Computed values

compound  symmetry  theory  remark  mixing energy relative to Ba4Bi2O and Sr4Bi2O in the I4/mmm structure [meV per atom]
Ba3SrBi2O  Immm  MACE-MPA-0 (machine-learned potential)  doubtful: the cell and its end members may not have kept one structure  -15.10